DFT results

CH₃N₃O₂Se in P1̄, triclinic, under 8 GPa; PET-OMat-S+D3(BJ) (machine-learned potential); lowest zone-center optical phonon frequency (negative if imaginary) 65.76 cm-1
Ni₄La₂P₃ in I4̄m2, tetragonal; r²SCAN; single-crystal elastic constant C33 230.1 GPa; single-crystal elastic constant C44 63.77 GPa; Poisson's ratio (Voigt–Reuss–Hill average) 0.288; polycrystalline P-wave velocity 5.693 km s⁻¹; transverse wave speed c_T in a polycrystalline solid 3.104 km s⁻¹; θ_D^el 406.3 K
Mn2RuAuSb2 in P-4m2, +3% uniaxial strain along [110], other dimensions held; rMS-RPBEl; magnetic moment per atom 1.31 μB/atom
Ga₂NbZr₃C₂ in P3̄m1, trigonal, P3̄m1 ordering, 17% unlike pairs; MACE-MPA-0 (machine-learned potential); VRH shear modulus G 74.20 GPa; Hill Young's modulus E_H 186.1 GPa; highest Γ-point phonon frequency of the simulation cell 458.7 cm-1; ΔE vs. P3m1 order 0.082 meV atom⁻¹; Poisson's ratio (Voigt–Reuss–Hill average) 0.254; polycrystalline P-wave velocity 5.793 km s⁻¹
BiInNa in P1, triclinic; GGA-PBEsol; D(E) averaged from about 0.2 eV below to about 0.2 eV above E_F 0.115 states/eV per atom
BiKN₂ in Fd3̄m, cubic; TASK; D(E) averaged from about 0.2 eV below to about 0.2 eV above E_F 0.759 states/eV per atom
BiAlPb₂O₆ in I4/m, tetragonal; B3PW91; calculated minimum direct band gap 2.541 eV
Cd₂SiGeO₆ in R3̄, rhombohedral, R3̄ ordering, 0% unlike pairs; r²SCAN; volume per atom 10.9 Å^3/atom
ScAgZn2 in Fm-3m; SevenNet-l3i5 (machine-learned potential); bulk modulus K 84 GPa
Cu₄Ag₃Pt in Pmm2, orthorhombic, +1.5% (100) biaxial strain; GGA-PBEsol; D(E) averaged from about 0.2 eV below to about 0.2 eV above E_F 0.246 states/eV per atom; E_strained − E_unstrained 2.423 meV atom⁻¹; half-trace of the in-plane stress tensor (compression negative) 1.852 GPa
CuAgSe₆ in C2/m, monoclinic, +2% (100) biaxial strain; rev-vdW-DF2; D(E) averaged from about 0.2 eV below to about 0.2 eV above E_F 0.349 states/eV per atom; E_strained − E_unstrained 2.616 meV atom⁻¹; half-trace of the in-plane stress tensor (compression negative) 0.863 GPa
WGeSi₂O₈ in P3, trigonal; r2SCAN+rVV10; D(E) averaged from about 0.4 eV below to about 0.4 eV above E_F 0.445 states/eV per atom
IrZrSi in Pnma, orthorhombic, lattice parameters set to NbIrSi values; r2SCAN+SOC; D(E) averaged from about 0.4 eV below to about 0.4 eV above E_F 0.480 states/eV per atom
MnMgSi in P4/nmm, tetragonal, +2.4% strain applied along the [001] axis; PBEsol+DMFT; max. long-lived d moment (PM state) 1.801 μ_B; maximum short-time (τ = 0) d-shell moment 2.511 μ_B
PbSrGeSe₄ in Ama2, orthorhombic, sheared by +1.2% between the [100] and [010] axes; DFT-LDA; E_strained − E_unstrained 0.189 meV atom⁻¹; shear stress component 0.191 GPa
TiPt2Al in P4/mmm, -3% biaxial strain in the (001) plane, other dimensions held; EAM (force field) (remark: doubtful: it relaxed to a cell whose proportions differ from the given one's by over 8%); E_strained − E_unstrained 38.06 meV atom⁻¹; half-trace of the in-plane stress tensor (compression negative) -14.12 GPa